Simulation summary

1. fcc Cu Σ3(112)[1-10] symmetrical tilt grain boundary with Mg solute, replacing the most tightly squeezed copper atom, one solute atom for every 0.63 nm²: r²SCAN (remark: this method missed its lab check) energy change on moving the solute from a substitutional site in bulk Cu to the segregation site 0.24 eV
2. S at the coincidence interface of Cu(111) with Ta-terminated rock-salt TaN(111), one solute atom per 0.72 nm², matched at 13:9 surface cells, rotated by 13.9°, TaN strained by -2.3% and -2.3%: RPBE (remark: not checked against measurements; an idealized interface, with no sites tried inside the TaN; the partner has distorted) minimum segregation energy over all sites, relative to a substitutional site in bulk Cu (negative if bound) -1.01 eV